Computed values

r²SCAN+rVV10 gives Li2Ba2BiP (P-6m2, no. 187) an electron effective mass of 0.42 m_0.
r²SCAN+rVV10 predicts that PaSn2Br8 (C2/m, no. 12) has an electron effective mass of 27.00 m_0.
r²SCAN gives Li4GdTcO6 (C2, no. 5) an electron effective mass of 40.00 m_0.
r²SCAN+rVV10 gives GaSnON (Pca21, no. 29) an electron effective mass of 0.74 m_0.
r²SCAN+U gives AgNiInF6 (P-31c, no. 163) an electron effective mass of 0.52 m_0.
r²SCAN+rVV10 predicts that Ag2HgF6 (P-1) has an electron effective mass of 3.40 m_0.
r²SCAN+rVV10 gives C8H8K2O8Zn (C2/c, no. 15) an electron effective mass of 4.70 m_0.
r²SCAN+rVV10 predicts that RaGa2Po4 (I422, no. 97) has an electron effective mass of 0.21 m_0.
r²SCAN predicts that La2HgOsO8 (C2/m) has an electron effective mass of 1.40 m_0.
r²SCAN+rVV10 gives Rb3KAu2Bi2 (Pm, no. 6) an electron effective mass of 0.37 m_0.
r²SCAN+U+rVV10 gives RbCrI3 (C2/c, no. 15) an electron effective mass of 3.90 m_0.
r²SCAN+U+rVV10 gives Cs3K3MnCl8 (R-3m, no. 166) an electron effective mass of 0.52 m_0.
r²SCAN+rVV10 gives FrRb2Ag3P2 (R-3m, no. 166) an electron effective mass of 0.34 m_0.
r²SCAN+rVV10 predicts that CaPbSn2Cl8 (P-1, no. 2) has an electron effective mass of 1.20 m_0.
r²SCAN gives disodium acetylide (Immm, no. 71) an electron effective mass of 0.83 m_0.
r²SCAN+U gives BaLaCrO4 (I4mm, no. 107) an electron effective mass of 0.68 m_0.
r²SCAN predicts that Ba3Hf2TiO9 (P-3m1, no. 164) has an electron effective mass of 0.93 m_0.
r²SCAN gives CuMgP2O7 (C2, no. 5) an electron effective mass of 20.00 m_0.
r²SCAN gives Ti2Ru3As2 (R3m, no. 160) an electron effective mass of 0.79 m_0.
HSE06+SOC gives Cu2GeTeSe2 (Imm2, no. 44) an electron effective mass of 0.27 m_0.
r²SCAN+U gives RbMnCrF6 (P312, no. 149) an electron effective mass of 16.00 m_0.
r²SCAN predicts that barium dioxide (P21/c, no. 14) has an electron effective mass of 4.30 m_0.
r²SCAN+rVV10 predicts that C5H3BrN2S (P21/c, no. 14) has an electron effective mass of 3.60 m_0.
r²SCAN+rVV10 gives AuSe6Br2 (P-1, no. 2) an electron effective mass of 2.70 m_0.